With HISS, we obtain for Gd3ScO in Pm-3m (biaxial ε∥ = +2.4%, (001) plane) (remark: not the ground state) an atomic volume of 25 Å^3/atom.